{"formula": "Sc₂SeSn", "sg": "#63", "xc": "PBEsol", "calculated band gap [eV]": 0.00}
{"formula": "octachloronaphthalene (C₁₀Cl₈)", "sg": "#14", "xc": "HSE06+D3(BJ)", "calculated band gap [eV]": 2.97}
{"formula": "AgGaS2", "sg": "R-3m", "xc": "HSE06", "calculated band gap [eV]": 1.83, "lab value": "AgGaS2 (I-42d): band gap 2.75 eV (298 K)"}
{"formula": "Cl₄H₂Sn₂", "sg": "#14", "case": "under 1 GPa pressure", "xc": "TM", "calculated band gap [eV]": 3.41}
{"formula": "Ni₂Sn₂TaY", "sg": "#160", "xc": "LAK", "calculated band gap [eV]": 0.49}
{"formula": "SnGe3Te4", "sg": "R-3m", "xc": "r2SCAN", "remark": "doubtful: the gap is so narrow that the bands may be crossed or inverted", "calculated band gap [eV]": 0.09}
{"formula": "Ag₂AuSn₄", "sg": "#12", "case": "+3% biaxial strain in (001), no Poisson relaxation", "xc": "r2SCAN", "calculated band gap [eV]": 0.00}
{"formula": "C₂HfN₂Nb₂Ta", "sg": "#12", "xc": "PBEsol", "calculated band gap [eV]": 0.00}
{"formula": "O₈S₂Zr", "sg": "#12", "xc": "DD-PBE0", "calculated band gap [eV]": 6.59}
{"formula": "In3GaSe3S", "sg": "Cm", "xc": "PBEsol", "calculated band gap [eV]": 0.59}
{"formula": "N₂Sc₄Te₃", "sg": "#62", "case": "+1.5% strain applied along the [100] axis", "xc": "r2SCAN", "calculated band gap [eV]": 1.24}
{"formula": "cinnabar-type HgSe", "sg": "P3221", "case": "at 2 GPa", "xc": "GW (G0W0@PBE)", "calculated band gap [eV]": 1.11, "lab value": "HgSe (F-43m) at ambient pressure: band gap 0.0 eV (zero-gap material)"}
{"formula": "NiSi₄Ta₂Ti", "sg": "#25", "case": "under 3 GPa pressure", "xc": "HSE12s", "calculated band gap [eV]": 0.00}
{"formula": "chalcopyrite cadmium silicon arsenide", "case": "+2% strain applied along the [001] axis", "xc": "AM05", "calculated band gap [eV]": 0.63, "lab value": "unstrained CdSiAs2 (chalcopyrite, I-42d): band gap 1.55 eV (at Γ)"}
{"formula": "LuAgMo2O8", "sg": "P-3m1", "case": "at 5 GPa", "xc": "N12-SX", "calculated band gap [eV]": 4.44, "lab value": "LuAgMo2O8 (scheelite-type, I41/a) at ambient pressure: band gap 3.08 eV"}
{"formula": "LaMn₂O₇Sr₂", "sg": "#107", "case": "AFM, alternating (110) planes", "xc": "PBEsol", "calculated band gap [eV]": 0.00}
{"formula": "AsGa₃InSb₃", "sg": "#160", "case": "-2% strain applied along the [112̄0] axis", "xc": "r2SCAN", "remark": "doubtful: the gap is so narrow that the bands may be crossed or inverted", "calculated band gap [eV]": 0.14}
{"formula": "AsS", "sg": "P63/mmc", "case": "at 4.5 GPa", "xc": "HSE06+D3(BJ)", "calculated band gap [eV]": 0.00, "lab value": "AsS (α-realgar, P21/c) at ambient pressure: band gap 2.4 eV"}
{"formula": "Bi₂O₆U", "sg": "#164", "xc": "HSE06", "calculated band gap [eV]": 2.98}
{"formula": "Zr8Co6PdPt", "sg": "P2/m", "xc": "PBEsol+DMFT", "calculated band gap [eV]": 0.00}
{"formula": "manganese selenate (MnSeO₄)", "sg": "#63", "case": "-2.25% (001) biaxial strain", "xc": "LDA", "calculated band gap [eV]": 0.20}
{"formula": "F₆InPd", "sg": "#12", "xc": "mTASK", "calculated band gap [eV]": 0.00}
{"formula": "CoHfIrSc", "sg": "#216", "case": "+2% (110) biaxial strain", "xc": "HSE06", "calculated band gap [eV]": 0.00}
{"formula": "Al₅Sr₂Zn₃", "sg": "#115", "xc": "PBEsol", "calculated band gap [eV]": 0.00}